Simulation summary

SrSnSb (space group Cmcm) by r²SCAN+rVV10 -> band centre from the Fermi level (filled shells, Sb 5p) -2.86 eV
Sc₄PtGa₃ (space group P4/mmm) by r2SCAN meta-GGA -> width of hyperbolic range 0.00 eV, mean interband ε2 from 800 to 2500 nm 37
Cd₂PbAs₂ (space group P3̄m1) by r²SCAN+rVV10 -> electrons per atom (filled shells, Cd 4d) 10, band centre from the Fermi level (filled shells, Cd 4d) -9.17 eV, electrons per atom (filled shells, Pb 6s) 1.9, band centre from the Fermi level (filled shells, Pb 6s) -7.99 eV, electrons per atom (filled shells, Pb 6p) 1.8, electrons per atom (filled shells, As 4s) 1.8
La2CoSi2 (space group C2/m) by r2SCAN meta-GGA -> theoretical band gap 0.00 eV